First-principles data

Pb3Zn3V2TeO14 [P321] was studied in r2SCAN+rVV10, where its incompressibility equals 70 GPa.

Within r2SCAN+rVV10, RaS [Fm-3m] is found to have an incompressibility of 43 GPa.